First-principles data

Within rev-vdW-DF2//r2SCAN+rVV10, the reaction SiH3CH3(g) → SiH3* + CH3* (dissociative adsorption) at two neighbouring rebonded atoms at a step's foot (bare Si and bare Si) on otherwise H-covered Si(001)-2×1 with rebonded SB steps (4.73 nm² cell) (remark: not checked against measurements) is found to have a pre-reaction adsorption energy, negative when bound of -0.33 eV and a reaction energy from separated reactants to product of -2.51 eV.
The reaction O-H* + Si2H6 → O-SiH3* + SiH4 (first ligand exchange) on OH-terminated α-cristobalite SiO2(101), 4.9 single SiOH/nm² (1.63 nm² cell) was studied in rev-vdW-DF2//r2SCAN+rVV10 (remark: not checked against measurements), where its pre-reaction adsorption energy, negative when bound equals -0.31 eV, its energy change on going from the separated reactants to the separated products equals -0.94 eV, its product-complex energy relative to the separated reactants (products adsorbed, not yet desorbed) equals -1.15 eV and its desorption energy of the volatile product equals 0.21 eV.